First-principles data

When two GaSe-type Ga2SeTe layers, Te-Ga-Ga-Se (from the bottom) on Se-Ga-Ga-Te (from the bottom), AbbA CbbC stacked (sites lettered from the bottom, anions in capitals) is calculated with rev-vdW-DF2 (remark: not checked against measurements; sensitive to the choice of valence shells), the ΔE w.r.t. AbbA BaaB stacking is 7.32 meV per unit cell and the vertical separation between the closest atomic planes of neighboring layers is 3.471 Å.